| Compound | Case | Method | Remark | Result |
|---|---|---|---|---|
| beta-Si3N4 | Mg–Ti complex (Mg_Si–Ti_Si), charge -1, C1 symmetry, local vibrational mode: the highest of 4, mostly of atoms other than the defect's Mg | PBEsol at r2SCAN's lattice | - | harmonic wavenumber 1178 cm-1 |
| bare p(2×2) reconstruction of Ge(100), dimers buckled | reaction H2S → SH* + H* (dissociative adsorption), 1.28 nm² surface cell | rev-vdW-DF2//r2SCAN+rVV10 | not checked against measurements | adsorption energy before reaction (negative if bound) -0.66 eV; reaction energy (from the separated reactants to the product) -1.21 eV; reaction energy (from the separated reactants to the product, at the best site found) -1.38 eV |